NbWGeSi$_3$ (Cm), at 2 GPa; GGA-PBE; density of states within about 0.2 eV of the Fermi level 0.257 states/eV per atom
NbWS$_3$Se (P3m1), -2.4% biaxial strain in the (0001) plane, other dimensions held; GFN1-xTB (tight binding); density of states within about 0.2 eV of the Fermi level 0.738 states/eV per atom; energy relative to the unstrained cell 11.54 meV/atom; mean in-plane stress, positive in tension -4.914 GPa
Tl$_3$Ge (P6$_3$/mmc); GGA-PBEsol (remark: doubtful); density of states within about 0.2 eV of the Fermi level 0.564 states/eV per atom
BaTiNi$_2$Sb$_2$ (R3m), +2% uniaxial strain along [0001], other dimensions held; GGA-PBE; density of states within about 0.2 eV of the Fermi level 0.477 states/eV per atom
Ta2Nb2Si3Ge (Pm), +1.5% biaxial strain in the (001) plane; WC; density of states within about 0.2 eV of the Fermi level 0.455 states/eV per atom
NiSe (P4/nmm), on the lattice of CuSe; DFT-LDA; density of states within about 0.2 eV of the Fermi level 1.342 states/eV per atom; mean Fermi velocity 2.905 10⁵ m/s
Hg2PbP2 (P-4m2); AM05; density of states within about 0.2 eV of the Fermi level 0.432 states/eV per atom
AlB$_3$As$_4$ (Imm2); GFN1-xTB (tight binding) (remark: doubtful: it relaxed to a cell whose proportions differ from the given one's by over 8%); density of states within about 0.2 eV of the Fermi level 0.190 states/eV per atom
CuInAl (F$\bar{4}$3m); AM05; density of states within about 0.2 eV of the Fermi level 0.324 states/eV per atom; mean Fermi velocity 11.72 10⁵ m/s
CuSiP2 (I-42d); GGA-PBEsol; density of states within about 0.2 eV of the Fermi level 0.557 states/eV per atom
SbGa3N2P2 (Pm), at 20 GPa; r2SCAN+rVV10; density of states within about 0.2 eV of the Fermi level 0.249 states/eV per atom
δ-TiH$_2$ (Fm$\bar{3}$m); GGA-PBEsol; density of states within about 0.2 eV of the Fermi level 0.579 states/eV per atom; mean Fermi velocity 1.909 10⁵ m/s